{"formula": "LaInSn2", "sg": "P4/mmm", "xc": "r²SCAN", "absorptive part of the interband relative permittivity at 0.5 eV": 97, "absorptive part of the interband relative permittivity at 0.75 eV": 77, "absorptive part of the interband relative permittivity at 1 eV": 49, "absorptive part of the interband relative permittivity at 1.25 eV": 38, "absorptive part of the interband relative permittivity at 1.5 eV": 30, "absorptive part of the interband relative permittivity at 2 eV": 16}